- MoPd₇ (Fm3̄m), (111) surface: r2SCAN γ_surf 1.56 J m⁻²
- L10 CoPt: r2SCAN modulus of rigidity (G) 98 GPa, E 258 GPa [measured: CoPt (phase not stated): Young's modulus = 196.13 GPa (tempered after quenching, partly ordered)]
- Sr₆Fe(CN₂)₂N₃ (P2₁2₁2): r2SCAN enthalpy of formation -0.86 eV per atom
- Na₈Si₇O₁₈ (R3̄c): r2SCAN computed band gap E_g 5.42 eV
- ordered CaHg₀.₅Cd₀.₅Se₂ (I4̄2m): DD-r2SCANH with spin-orbit coupling computed band gap E_g 2.47 eV
- tetragonal Fe₂B (I4/mcm), (310) surface: r2SCAN electron work function 4.40 eV [measured: Fe2B (I4/mcm): work function = 3.3 eV]
- Cu2ZnSiSe2S2 (C2), wavelength: 470, thickness: 400, diameter: 20, bias: 0.8, gap: HSE06, bands: semilocal: HSE06, with r2SCAN's spin-orbit correction computed bandgap of the photodiode absorber 2.41 eV
- LiCu2TaSe4 (P-42m): HSE06 atomic volume 25.9 Å³ per atom
- GeS (Cmcm): r2SCAN+D4 computed band gap E_g 0.07 eV [measured: GeS (B16, Pnma): band gap = 1.77 eV]
- Ta₂O₅ (Pmmn), temperature: 300, grain: 20: PBEsol κ_lat,c (300 K, BTE, PBEsol) 16.29 W/m·K [measured: Ta2O5 (phase not stated): thermal conductivity = 0.2 W/(m K) (thin film coating, photothermal displacement)]
- BaCr2(P2O7)2 (P-1), (01-1) surface: r2SCAN+U γ_surf 0.88 J m⁻²
- CrPd₄ (I4/m): G0W0 from r2SCAN G0W0 electron lifetime at 2 eV 5.3 fs, electron IMFP at 2 eV (G0W0) 2.1 nm, electron IMFP at 5 eV (G0W0) 0.95 nm, τ_h at 2 eV (G₀W₀) 2.0 fs, G0W0 hole inelastic mean free path at 2 eV 0.4 nm
- SrVO2(PO4) (P21/c): r2SCAN net magnetization 0.00 μB/atom
- ordered In₀.₅Al₀.₅Sb (P4̄m2): G0W0 with spin-orbit coupling computed band gap E_g 1.17 eV
- K₂HgSnSe₄ (I4̄2m): HSE06 computed direct band gap 2.47 eV
- TaRhGe (Pnma): r2SCAN+rVV10 density ρ 13.06 g cm⁻³, E_compound − E_competing phases -76 meV per atom, atomisation energy per atom 6.68 eV per atom, density of states at the Fermi level 0.17 per eV per atom
- Cu₂CdSiTeSe₃ (Cm): DD-RSH-CAM with spin-orbit coupling computed band gap E_g 1.65 eV
- B20 RhGe: r2SCAN modulus of rigidity (G) 52 GPa, E 133 GPa
- Nb₂C (Pbcn), (111) surface: r2SCAN γ_surf 2.75 J m⁻²
- Cd₃TeSe₂ (P3m1): r2SCAN+rVV10 compression modulus 49 GPa
- Na₂Sn₄O₉ (P3̄c1): r2SCAN+rVV10 r2SCAN-BTE κ_l ∥ a at 300 K 9.73 W/m·K, κ_ph(300 K) parallel to b from the Peierls–Boltzmann equation at the r²SCAN level 9.73 W/m·K, κ_ph ∥ c (300 K, BTE, r2SCAN) 9.44 W/m·K, phonon mean free path at which the normalized cumulative κ_L reaches 0.5 (BTE with r2SCAN, T = 300 K) 78.7 nm, isotopically pure average lattice thermal conductivity at 300 K (r2SCAN, BTE) 9.82 W/m·K, four-phonon contribution to the total scattering rate of heat-carrying phonons at 300 K (BTE, r2SCAN) 3.4 %
- Sr5Zn6 (Cmmm): r2SCAN net magnetization 0.00 μB/atom
- YInSe₃ (Pnma), wavelength: 980, thickness: 1500, diameter: 20, bias: 2, gap: HSE06, bands: hse06: AMSET (on HSE06's bands) electron mobility (μ_e) in the PD 59.0 cm²/Vs, photodiode hole mobility μ_h 8.6 cm²/Vs
- TmTaC₂ (R3̄m): r2SCAN enthalpy of formation -0.74 eV per atom